Within r²SCAN, bulk ZnO (P63mc) in which rhenium occupies 2.78% of the zinc positions (impurity density 1.2×10²¹ cm⁻³) (periodic array of neutral dopants, at the undoped r2SCAN lattice, site symmetry 1) (remark: not checked against measurements; another form is close in energy, and other methods may prefer it) is found to have a mean Re nearest-neighbour bond length of 2.053 angstrom, a shortest Re nearest-neighbor distance of 1.865 angstrom, a longest bond distance from Re to its first coordination shell of 2.307 angstrom, a Re offset from the regular lattice position of 0.44 angstrom, a spin magnetic moment per dopant atom of 3 μ_B and a ⟨dNN⟩ of the replaced atom in the pure host of 1.973 angstrom.
C at the Σ11 (332)[1-10] symmetric tilt grain boundary in bcc W (1 solute atom per 0.94 nm²) was studied in r²SCAN (remark: only its sign was checked against measurements), where its change in ideal work of separation per segregant atom, Rice-Wang thermodynamic model, segregant remaining at its as-fractured site (negative if embrittling) equals 0.71 eV and its ΔW_sep (solute at its as-cleaved surface site) equals 0.12 J/m2.
Within r²SCAN+rVV10//rev-vdW-DF2, the reaction Ni(iPr-dad)2(g) + 12 HCOOH(g) → Ni(s) + 4 HCN(g) + 24 CO(g) + 26 H2(g) (iPr-dad: 1,4-diisopropyl-1,4-diazabutadiene) (remark: this method missed its lab check, putting depositions too far uphill) is found to have a ΔE_rxn (electronic) of 43.11 eV, a reaction Gibbs energy at 200 °C with all gaseous species at partial pressures of 1 bar of 8.85 eV, a reaction Gibbs energy at 300 °C with all gaseous species at partial pressures of 1 bar of 3.13 eV and a reaction Gibbs energy at 400 °C with all gaseous species at partial pressures of 1 bar of -2.62 eV.
Within harmonic transition-state theory on RPBE//rev-vdW-DF2, the reaction N2H4* → 2 NH2* on Ru(0001) precovered with 2.9 PF3 per nm² (1.02 nm² cell) is found to have a log10 of the forward rate constant in s⁻¹ at 200 °C of 9.2, a log10 of the forward rate constant in s⁻¹ at 300 °C of 9.9, a log10 of the forward rate constant in s⁻¹ at 400 °C of 10.4 and a base-10 logarithm of the per-site reverse rate constant in s⁻¹ at 300 °C and unit coverages of -3.8.
orthorhombic antipolar ZrO2 (space group No. 61, Pbca) containing barium on 3.12% and niobium on 6.25% of its cation sites (unstressed, disorder represented by a single Zr29Nb2BaO64 quasirandom cell) was studied in r²SCAN+rVV10 (remark: not checked against measurements), where its energy difference from the polar Pca2_1 phase, E − E(Pca2_1) equals -15.5 meV per formula unit.
diffusion of the pair of substitutional Cl and a vacancy on Al sites along the Σ5 (310)[001] symmetric tilt grain boundary in CsCl-type NiAl was studied in RPBE (remark: not checked against measurements; a lower path may exist), where its diffusion barrier along [001] equals 1.18 eV.
Within RPBE at r²SCAN's lattice, Be on Al's site next to a vacancy of N in wurtzite AlN (space group P63mc) (charge -1, Cs symmetry, atom: the defect's Be, with 3 N as neighbours) is found to have an Einstein wavenumber ν̃_E in the stiffest direction with the remaining atoms held fixed of 675 cm-1.
Within r²SCAN on HSE06 geometries, the (v_B + H_i) complex in c-BN (charge +1, spin 3/2, about C3v symmetry, nucleus: N with 4 B at 1.57 Å, 2.41 Å from the atom with the most spin, mean of 3 alike) (remark: a state with opposed spins is lower; not HSE06's ground state) is found to have a quadrupolar coupling constant CQ for nitrogen-14 of 0.39 MHz and a Voronoi spin population of the atom of 0.062 electrons.
Within r²SCAN, Bi on Ge's site next to interstitial F in diamond-cubic Ge (space group Fd-3m) (at the measured lattice, charge 0, atom: Ge with 1 F at 1.94 Å, 3 Ge at 2.45 Å and 1 Bi at 2.80 Å, 1.9 Å from the defect) is found to have a net Bader charge on Ge in the ground state of 0.37 e and a change in Ge Bader charge relative to the perfect crystal of 0.37 e.
Within r²SCAN+rVV10//rev-vdW-DF2, CH3CH2I* dissociation to C2H5* and I* on the Mo(110) surface with 2.3 preadsorbed EtCp ligands per nm² (in-plane cell area 1.75 nm²) (remark: not checked against measurements) is found to have a ΔE of reaction with adsorbates at infinite separation of -2.15 eV.
The (Mg_C + v_C) complex in C (space group No. 227) (net magnetization 1 μB (q = +1), 0 μB (q = 0)) was studied in HSE06 + one-dimensional multiphonon theory (remark: the spin is unsure; may be a broken-symmetry spin state; from an extrapolated curve; such values missed their lab check badly, and real capture can be far faster), where its σp(T = 300 K) for direct multiphonon capture of a hole at a defect of charge 0 equals 1.7e-16 cm², its σp(T = 150 K) for direct multiphonon capture of a hole at a defect of charge 0 equals 2.3e-16 cm², its σp(T = 450 K) for direct multiphonon capture of a hole at a defect of charge 0 equals 1.5e-16 cm², its hole capture coefficient Cp at 300 K by direct multiphonon capture, initial charge state 0 equals 2.5e-09 cm³/s and its thermal activation energy of σp near 300 K, hole capture by the defect in charge state 0 equals -0.01 eV.
Within rev-vdW-DF2, Hf(N(CH3)2)3(C5H5) adsorbed on the mixed Hf–N termination of HfN(100) (remark: some starts fell apart, so it may be short-lived) is found to have a d_max(C-C) within the adsorbate of 1.42 angstrom.